Computed values

clean Ag(111), ordered monolayer of the thiol C11H24OS (R-SH → RS* + ½ H2, R = 11-hydroxyundecyl) by BEEF-vdW on rev-vdW-DF2 geometries (remark: not checked against measurements; without the metal adatoms that real thiolates bind; a small difference, which magnifies errors) => ΔE_rxn per additional molecule for a coverage change from 3.97 to 4.63 nm⁻² (exothermic if negative) -1.4 eV, ΔE_rxn per additional molecule for a coverage change from 4.63 to 5.56 nm⁻² (exothermic if negative) -0.7 eV
gaseous Bi(vinyl)2, name: divinylbismuth by G0W0@ωB97X-D3(BJ)//ωB97X-D3(BJ) (remark: not checked against measurements) => electron binding energy of occupied level 7, numbered downward from the highest with degenerate levels taken together 13.8 eV, electron binding energy of occupied level 8, numbered downward from the highest with degenerate levels taken together 13.9 eV, electron binding energy of occupied level 9, numbered downward from the highest with degenerate levels taken together 15.2 eV, electron binding energy of occupied level 10, numbered downward from the highest with degenerate levels taken together 15.6 eV, electron binding energy of occupied level 11, numbered downward from the highest with degenerate levels taken together 17.3 eV, electron binding energy of occupied level 12, numbered downward from the highest with degenerate levels taken together 17.7 eV
clean h-La2O3(0001), ligand transfer O* + SF4 → O-SF3* + F*, which hands F to a top La atom (originally bonded to 6 O), 1.20 nm² cell by r2SCAN+rVV10 => ZPE correction to the activation energy from the adsorbed state 0.00 eV, zero-point vibrational energy correction to the TS energy, with separated reactants as the zero of energy 0.00 eV, ZPE correction to E_ads before reaction 0.01 eV, zero-point correction to ΔEr, infinitely separated reactants to product 0.02 eV
non-crystalline In-Zn oxide of metal composition In:Zn = 1:3, Zn atom (bonded to 4 O; 2.35 Å from the defect) at interstitial H (charge +1; as a hydroxyl; nearest metals Zn at 2.4 Å, Zn at 2.4 Å, Zn at 2.6 Å, Zn at 2.6 Å and In at 2.6 Å) by HSE06 on r2SCAN geometries (remark: such values missed their lab check; a learned potential made the glass) => zinc-67 quadrupolar coupling C_Q -19.5 MHz
ferroelectric orthorhombic Hf0.5Zr0.5O2 (space group Pca21) with 3.12% of the anion sites occupied by N and 3.12% by F, stress-free, one quasi-random Hf16Zr16O60N2F2 cell by r2SCAN+rVV10 => average clamped static dielectric constant 22.5, εaa(0) at fixed strain, a being the long axis 19.9, clamped static relative permittivity along b 23.6, static dielectric constant along the polar c axis at fixed strain 24.0
amorphous In-Ga-Zn oxide (In:Ga:Zn = 1:2:1), O atom (bonded to 2 In and 2 Ga at 1.85 to 2.36 Å), defect-free, quenched sample 5 by LAK on r2SCAN geometries (remark: such values missed their lab check; a learned potential made the glass) => ¹⁷O C_Q -1.97 MHz
elementary step CH3CH2CH2* → CH3CH2CH* + H* on the Al/Cu-terminated θ-CuAl2(101) surface by harmonic transition-state theory on r2SCAN+rVV10//rev-vdW-DF2 (remark: the same calculation in rev-vdW-DF2 missed its lab check on barriers) => 200 °C forward rate constant, log10(k/s⁻¹) 0.8, 300 °C forward rate constant, log10(k/s⁻¹) 2.9, 400 °C forward rate constant, log10(k/s⁻¹) 4.4, log10 kb (s⁻¹ per site, unit coverages) at 300 °C 6.4
free-standing Al2O3(001) (θ parent phase, C2/m, thickness of 6 cation layers), indexed on a 11.8 × 2.9 × 5.6 Å cell, bare by one-shot HSE06 on r2SCAN+rVV10 orbitals and geometries (remark: this method missed its lab check; the k-mesh can miss a band edge) => ionization energy (IE) from the bulk VBM to the mean vacuum level of the two faces 10.97 eV
amorphous InGaZnO_x (In/Ga/Zn molar ratio 5/1/6), O atom (of a hydroxyl; neighbours Zn at 2.01 Å (which has 4 O), In at 2.21 Å (6 O), In at 2.22 Å (6 O); H at 0.984 Å; 0.98 Å from the defect) at interstitial H (charge +1; as a hydroxyl; nearest metals Zn at 2.4 Å, Ga at 2.5 Å, In at 2.7 Å, In at 2.7 Å and In at 3.0 Å) by HSE06 on r2SCAN geometries (remark: such values missed their lab check; a learned potential made the glass; includes a lasting rearrangement of the glass) => ¹⁷O C_Q -5.22 MHz, EFG asymmetry parameter η 0.11
CdSe (#186), Br_Se at the (0001) I2 stacking fault, charge +1, relative to its site in the bulk on the polar fault's lower-energy side by PBEsol on rescaled r2SCAN geometries (VASP) (remark: not checked against measurements; uncertain by about 0.01 eV from the potential step across the fault) => relative defect energy ΔE at a cubic (k) site 0.4 Å from the fault mid-plane towards the anion-polar face 0.025 eV, E_seg (cubic stacking, 3.1 Å from the fault midplane toward the cation face) 0.049 eV, site energy at 4.0 Å from the fault center toward the anion face (hexagonal stacking) 0.003 eV
hydroxyl-terminated monoclinic HfO2 (-111) (terminal OH: 2.3 nm⁻², bridging OH: 2.3 nm⁻², H2O: 2.3 nm⁻²), surface Hf atom (bonded to 7 O; 2.0 Å below the adsorbate-free surface's top heavy atom) beside reacted HCl (split into Cl (on Hf) and H (on O)), coverage 0.76 per nm² by PBEsol ΔSCF on r2SCAN+rVV10 geometries (remark: its lab check passed, but had no case like this; its calibration, in a metal, may not carry over; other products may be lower; less sure for a transition metal in a compound) => Hf 4f7/2 BE (vs. E_vac of the adsorbate-free surface, one-point calibration to experiment) 20.74 eV
wurtzite InN (#186), substitutional Cd on the In site by DFT-HSE06 (remark: a further charge may be stable; this method missed its lab check) => highest stable charge state 0.00 e, lower end of the stable charge-state range -1 e
wurtzite GaN (#186), In–Be complex (In_Ga–Be_Ga), charge 0, spin 1/2, about C1 symmetry by DFT-HSE06 => net unpaired spin on all beryllium atoms combined 0.01 electrons, net unpaired spin on all gallium atoms combined -0.01 electrons, net unpaired spin on all indium atoms combined 0.00 electrons, net unpaired spin on all nitrogen atoms combined 1.01 electrons
the reaction HCl* → Cl* + H* on Ni-terminated δ-Ni2Si(100) (axes b < a < c) precovered with 3.8 SiCl per nm², 1.05 nm² cell by harmonic transition-state theory on rev-vdW-DF2 (remark: this method missed its lab check on clean surfaces' barriers) => 200 °C forward rate constant, log10(k/s⁻¹) 12.1, 300 °C forward rate constant, log10(k/s⁻¹) 12.1, 400 °C forward rate constant, log10(k/s⁻¹) 12.1, log10 kb (s⁻¹ per site, unit coverages) at 300 °C 6.2
wurtzite ZnO (P63mc), In on Zn's site next to a vacancy of Zn, net spin 2 μB at charge +1 and 1 μB at charge 0 by DD-r2SCAN + one-dimensional multiphonon theory with HSE06 coupling (remark: from an extrapolated curve; other routes probably dominate; such values missed their lab check badly, and real capture can be far faster) => direct NMP electron capture cross section, 300 K, charge state +1 6.3e-21 cm²
clean GaAs(110), reaction CCl4(g) → CCl3* + Cl* (dissociative adsorption; CCl3 goes to the As atom and Cl to the Ga atom) at two bonded surface atoms (bare Ga and bare As), 1.35 nm² cell by RPBE//r2SCAN+rVV10 (remark: r2SCAN+rVV10 missed its lab check on barriers) => energy barrier measured from the adsorbed state 0.50 eV, apparent barrier referenced to separated reactants 0.79 eV, reverse barrier 1.58 eV, maximum uphill energy along the reaction pathway, from any state to any later one 0.79 eV
amorphous HfO2 between TaN(001) electrodes with 4.8 more O per nm², Hf atom (bonded to 6 O at 1.97 to 2.37 Å and 1 N at 2.19 Å; 2.2 Å from the defect's centre; 2.7 Å into the amorphous HfO2 from the electrode's outer plane) at an O vacancy (2.0 Å into the amorphous HfO2 from the electrode's outer plane) in a stack by r2SCAN ΔSCF (remark: atoms' shifts narrowly missed their lab check; one small model of the interface; the stack has a lower, rebuilt form; includes a wider rearrangement of the stack; atoms move off their sites; without the defect, a final state screened by an electron from the metal, up to 1 eV under the poorly screened one; a final state screened by an electron from the metal, up to 1 eV under the poorly screened one; the frozen core made Hf's shifts 21% too large in test molecules) => Hf 4f core-level shift relative to the same atom in the defect-free structure -0.40 eV
product-side complex along the gas-phase abstraction path from TaCl5 + GeH3 to TaCl4 + GeH3Cl, doublet by ωB97X-D3(BJ) => S − ΣS(free reactants) at 298 K, 1 bar -127.7 J/(mol K), sum of Hirshfeld charges on the atoms of the first reactant -0.25 e, net unpaired spin population on the atoms from the first reactant 0.99
gaseous InMe3(NH3), name: amminetrimethylindium by binary-encounter-Bethe (BEB) theory on Hartree-Fock orbitals with an ωB97M-V threshold (remark: this method missed its lab check) => maximum total electron-impact ionization cross section 17.0 Å²
atomic S on the Si/Ti-terminated Ti5Si3(0001) surface, 2.1 S atoms/nm², most stable site by rev-vdW-DF2 => S vib. freq. (fixed host, min. of 3 modes) 208 cm-1, S vibrational frequency (second highest of three modes, frozen lattice) 215 cm-1, frequency ν of the stiffest of the three localized S modes with the host held fixed 285 cm-1
transition state 1 in the aqueous-phase Ga–N scission of the GaN model cluster Ga(OH)2(H2O)-NHGa(OH)2(H2O) by H2SO4, 3 further explicit waters, etchant at 1 mol/L, its parts already together, a path on which the metal first binds the new group; at this point: Ga-O forms by B3LYP-D4/C-PCM => length of the Ga–N bond to the leaving group 1.953 Å, absolute value of the imaginary frequency 49 cm-1, incipient Ga–O bond length 2.801 Å, angle of the bond being formed to the leaving-group bond 75 °
non-crystalline In-Ga oxide of metal composition In:Ga = 1:1, Ga atom (neighbours O at 1.83, 1.86, 1.86 and 1.89 Å; nearest metal Ga at 3.16 Å; 3.61 Å from the defect) at interstitial H (charge +1; as a hydroxyl; nearest metals Ga at 2.5 Å, In at 2.7 Å, In at 2.7 Å, Ga at 2.8 Å and In at 3.1 Å) by DFT-r2SCAN (remark: not checked against measurements; a learned potential made the glass; without the cell's charged background, about 0.2 eV higher per unit of positive charge; with the core hole its sign may differ) => initial-state Ga 1s core-level binding energy shift relative to the Ga average in the defect-free film 0.18 eV, Ga 1s binding energy shift in the initial-state approximation, relative to the same atom without the defect 0.14 eV
bare Pd(111), surface Pd atom (bonded to 9 Pd, and to C of the adsorbate; 0.1 Å above the adsorbate-free surface's top heavy atom) beside reacted MgCp2 (split into C5H5Mg (on Pd) and C5H5 (on Pd)), coverage 0.95 per nm² by RPBE ΔSCF on r2SCAN+rVV10 geometries (remark: its lab check passed, but had no case like this; other products may be lower) => Pd 3d5/2 binding energy (referenced to the Fermi level, calibrated to one measured line) 335.63 eV, Pd 3d5/2 binding energy shift relative to the substrate peak 0.54 eV
amorphous Ga-Zn oxide (Ga:Zn = 2:1), Ga atom (bonded to 4 O at 1.78 to 1.92 Å), defect-free, quenched sample 6 by LAK on r2SCAN geometries (remark: such values missed their lab check; a learned potential made the glass) => NQCC C_Q for Ga-71 -29.6 MHz
gas-phase dissociative ionization e⁻ + TiCl3(Me-amd) → TiCl2(Me-amd) + Cl⁺ + 2 e⁻, Me-amd: N,N'-dimethylacetamidinato by PBE0-D3(BJ)//ωB97X-D3(BJ) (remark: not checked against measurements) => thermodynamic energy threshold E_thr at 0 K 16.30 eV
amorphous SiO2 with 4.1 OH per nm², surface O atom (bonded to Si, and to Zr of the adsorbate; 0.5 Å below the adsorbate-free surface's top heavy atom; one of 3 alike) beside the adsorbed product of the step O-H* + (O)2Zr(C5H5)(NMe2)* → (O)3Zr(C5H5)* + HNMe2 (earlier: ZrCp(NMe2)3 binds at O-H and loses NMe2 as HNMe2, then the grafted group loses NMe2 as HNMe2 to another O-H), coverage 0.69 per nm² by PBEsol ΔSCF on r2SCAN+rVV10 geometries (remark: its lab check passed, but had no case like this; one small patch, and a learned potential made the glass; the surface is metastable, as it has a lower form; the product may have lower forms) => O 1s BE (vs. E_vac of the adsorbate-free surface, one-point calibration to experiment) 536.99 eV, O 1s binding energy shift relative to the substrate peak -1.18 eV
(111)-oriented bixbyite Y2O3 with a clean surface, reaction YCl3* + THF(g) → YCl3(THF)* at a top Y atom (originally bonded to 5 O), 1.94 nm² cell by rev-vdW-DF2//r2SCAN+rVV10 (remark: not checked against measurements; a state may be metastable) => reaction energy of the ligand's uptake -0.39 eV
shorted thin-film capacitor of wurtzite-structured Al0.75Y0.25N(0001) with Zr-terminated ZrN(111) as top and bottom electrodes, 8 cation planes thick, ordered alloy with zigzag chains of the rarer cation, rock-salt ZrN strained to fit the film, abrupt single-domain model by HSE06 band edges on the r2SCAN+rVV10 line-up (remark: this method missed its lab check; carriers spilled into the film in r2SCAN+rVV10, so barriers and fields reflect a pinned band edge, not the interface) => conduction-band offset from the electrode Fermi level (P away from the interface) -0.39 eV, electron barrier Φe at the interface with positive bound polarization charge 1.39 eV, hole SBH at the interface on the tail side of the polarization vector 4.41 eV, Φp (P pointing toward the interface) 2.63 eV
BN (F-43m), Cu on B's site, charge 0, spin 1, about C2v symmetry, nucleus: Cu with 4 N at 1.79 to 1.82 Å, part of the defect and with the most spin by PBEsol on HSE06 geometries (remark: transition-metal guests' couplings missed their lab check; the orbital term is left out, and may be large) => dipolar ⁶³Cu hyperfine coupling A_dip (A∥ = A_iso + 2A_dip) 46.3 MHz
edge-site Si–H bond scission of SiH–H by HF2⁻ in aqueous solution, modelled with a ten-atom silicon cage capped by H as on a (100) face, 3 further explicit waters, etchant at 1 mol/L, associative path by ωB97M-V/C-PCM//B3LYP-D4 (remark: this method missed its lab check; the change with temperature is unreliable) => log10 of the per-bond transition state theory rate in s⁻¹ at 80 °C in 1 M etchant -3.0
4H-SiC (#186), vacancy–Sc complex (V_Si–Sc_Si), on the hexagonal site of Si and the quasi-cubic site of Si, net spin 2 μB at charge -1 and 3 μB at charge -2, in a metastable form at charge -1 by DD-r2SCAN + one-dimensional multiphonon theory with HSE06 coupling (remark: the same atoms are lower as another defect; may be a broken-symmetry spin state; the spin is unsure; the pair isn't bound at some charges; other routes probably dominate; such values missed their lab check badly, and real capture can be far faster) => direct non-radiative multiphonon capture cross-section for holes at 300 K, defect initially in charge state -2 1.2e-24 cm²
Pd_Al defect 4.4 Å beneath the Al/Ir-terminated (110) surface of IrAl by rev-vdW-DF2 (remark: this method missed its lab check on pure metals) => substitutional formation energy E_form (Pd supplied by solid palladium, Al removed to solid aluminum) 3.07 eV